According to hybrid DFT (HSE06), K4O5Pd2S in Cm, No. 8 has a calculated band gap of 2.06 eV. At the DFT (LDA) level, NiPZn in P4/nmm, No. 129 shows a ΔHf of -0.36 eV per atom. At the hybrid DFT (HSE06) level, Ba3OS3SeSi in R3m, No. 160 shows a calculated band gap of 3.77 eV. According to PET-OMAD-S (machine-learned potential), CsGa2LiS4 in I-4, No. 82 has a cell volume per atom of 24.6 Å3/atom. At the PET-OMat-S (machine-learned potential) level, Al2GaInN4 in I-42m, No. 121 (+2.4% biaxial strain in the (001) plane, other dimensions held) shows a strain-induced change in total energy of 15.53 meV/atom and a direction-averaged in-plane stress σip (positive for tension) of 8.130 GPa. At the PET-OMat-S (machine-learned potential) level, Ag2GeS4Zn in I-42m, No. 121 shows a VRH shear modulus G of 21.73 GPa, a VRH Young's modulus of 58.09 GPa, an elastic stiffness c11 of 72.25 GPa, an elastic stiffness c12 of 48.92 GPa, an elastic stiffness c13 of 51.11 GPa and an elastic stiffness c33 of 91.02 GPa. According to PET-MAD-S 1.6 (machine-learned potential), AgCa2CuP2 in P-6m2, No. 187 has an elastic stiffness c44 of 37.77 GPa, a VRH Poisson's ratio of 0.239, a speed of sound (longitudinal, polycrystalline) of 5.389 km s⁻¹, a polycrystalline shear wave velocity of 3.155 km s⁻¹ and an elastic-constant Debye temperature TD of 385.6 K. According to r2SCAN+rVV10, C2TaW in P-3m1, No. 164 has an electronic density of states near the Fermi level (within about 0.4 eV) of 0.390 states/eV per atom. According to GFN1-xTB (tight binding), epsilon-dititanium nitride in P42/mnm, No. 136 (remark: without LO-TO splitting) has a highest optical phonon frequency at Γ of 359 cm^-1. At the DFT (PBEsol) level, In2Ga5N7 in I-4m2 shows a ΔHf of -0.38 eV per atom. At the DFT (r2SCAN) level, Sr2CaBN3 in P4/mmm shows a lattice parameter a of 3.716 Å, a c-axis length of 8.378 Å, a volumetric mass density of 3.849 g/cm^3 and an average nearest-neighbor distance ⟨dNN⟩ of 1.976 Å. At the optB88-vdW level, ClF5FrPt in Cm, No. 8 shows an electronic density of states near the Fermi level (within about 0.4 eV) of 0.923 states/eV per atom. According to DFT (r2SCAN), Cs4H5K in R-3m, No. 166 (remark: without LO-TO splitting) has a highest optical phonon frequency at Γ of 734 cm^-1. At the DFT (r2SCAN) level, CsTiO6Cl in P312 (-2.4% biaxial strain in the (0001) plane) shows a lowest optical phonon frequency at Γ (imaginary shown as negative) of -34.75 cm^-1, an orientationally averaged electronic relative permittivity εr,∞ of 3.575, an orientationally averaged refractive index in the long-wavelength limit of 1.891 and an optical birefringence (extraordinary minus ordinary) of -0.372. According to DFT (r2SCAN), PtRhZr in P63/mmc, No. 194 has a phonon-limited in-plane resistivity ρab at 300 K of 40.80 μΩ cm, a c-axis resistivity due to electron-phonon scattering at 300 K of 36.02 μΩ cm, an electron-phonon mass enhancement parameter λ of 0.517 and an electron MFP at 300 K of 4.686 nm. According to DFT (PBEsol), AuCuMg2 in Fm-3m, No. 225 has a B0 of 86 GPa.